Computed values

| Formula | Space group | System | Theory | Remark | Result |
|---|---|---|---|---|---|
| Ti3Ge | Pm-3n | - | GGA-PBEsol | - | N(E) within ~0.4 eV of E_F 1.395 states/eV per atom |
| boron monoselenide | - | 2D sheet | MS-B86bl | doubtful: it includes the strain energy of another functional's geometry | formation energy from the elements -0.18 eV per atom |
| ZrTa2NiSi4 | Pm | - | LAK | - | calculated energy band gap 0.00 eV |
| CdPbAsP | P-4 | 2 + 2 superlattice | PET-MAD-S 1.6 (machine-learned potential) | - | formation energy from the elements -0.02 eV per atom |
| RbAlBiH | R3m | - | HSE | - | calculated energy band gap 1.27 eV |
| Ca2MoSeO8 | I-4 | 1:1 superlattice | r²SCAN | - | V/N 12.7 Å^3/atom |
| Ag3Al | Pmmn | - | rev-vdW-DF2 | - | N(E) within ~0.4 eV of E_F 0.306 states/eV per atom |
| Hg4SrAs2 | R-3m | - | MS-B86bl | - | N(E) within ~0.4 eV of E_F 0.325 states/eV per atom |
| CaMgSbI | - | 2D sheet, parallel bilayer, I-on-Ca stacking | LDA | - | EA 3.97 eV |
| CrFeCoRu | I-4m2 | 3:3 superlattice | GGA-PBEsol | doubtful | N(E) within ~0.4 eV of E_F 1.219 states/eV per atom; spin polarization near the Fermi level -6.48 %; largest on-site spin moment 1.640 Bohr magnetons |
| MnRh | Pm-3m | - | RPA@PBEsol | doubtful: it includes the strain energy of another functional's geometry | formation energy from the elements -0.32 eV per atom |
| CsKAu2Cl8 | C2 | 1:1 superlattice | LAK | doubtful | conduction-band effective mass 8.00 m₀ |
| CaTlSCl | - | 2D sheet, bilayer, 180° twist, Tl on top of S | LDA | doubtful | EA 6.22 eV |
| Mo2FeCoIr4 | Pmmm | 1:1 superlattice | HSE | - | formation energy from the elements 0.09 eV per atom |
| D0a TiCu3 | - | - | GGA-PBEsol | - | formation energy from the elements -0.11 eV per atom |
| Zr6Ga2CN | Amm2 | 2:2 superlattice | GGA-PBEsol | - | V/N 17.0 Å^3/atom |
| Ti4Ga2GeC | P-6m2 | 2:2 superlattice | r²SCAN | - | formation energy from the elements -0.59 eV per atom |
| CaMg2InO | P4/mmm | - | GGA-PBEsol | - | N(E) within ~0.4 eV of E_F 0.323 states/eV per atom |
| Sr2Li2BiSbTe6 | P-1 | 2:2 superlattice | GGA-PBEsol | - | hole effective mass (harmonic mean over directions) 0.523 m₀ |
| Ti2TaWMo2Co2 | Pmm2 | 2:2 superlattice | GGA-PBEsol | - | N(E) within ~0.4 eV of E_F 1.058 states/eV per atom; spin polarization near the Fermi level 5.16 %; largest on-site spin moment 0.826 Bohr magnetons |
| TaAg | Cmme | - | GGA-PBEsol | - | formation energy from the elements 0.11 eV per atom |
| PdPtNi2Ge2 | P4mm | 1:1 superlattice | HSE | - | N(E) within ~0.4 eV of E_F 0.140 states/eV per atom |
| Sn3Ge3S2Se2Te2 | Pmn2_1 | 2:2 superlattice | PET-OMat-S (machine-learned potential) | - | formation energy from the elements -0.24 eV per atom |
| MgHfZrIn | Pmmm | 2:2 superlattice | HSE | - | N(E) within ~0.4 eV of E_F 0.651 states/eV per atom |